DFT results

Compound & Space group & System & Functional & Remark & Atomic p spin population ρp (PAW sphere) [electrons] \\
\hline
baddeleyite-type HfO₂ & - & defect pair of silicon substituting for hafnium and nitrogen substituting for oxygen (Si_Hf–N_O), charge 0, spin 1/2, on the O site with 4 Hf at a mean 2.20 Å, about C1 symmetry, nucleus: N with 1 Si at 1.77 Å and 3 Hf at 2.38 to 2.78 Å, part of the defect and with the most spin & HSE & this charge is never the stable one & 0.497 \\
alpha-Al₂O₃ & R3̄c & interstitial carbon atom (Cᵢ), charge +1, spin 1/2, about C1 symmetry, nucleus: O with 4 Al at 1.86 to 2.00 Å, 2.4 Å from the atom with the most spin & HSE & this charge is never the stable one & 0.035 \\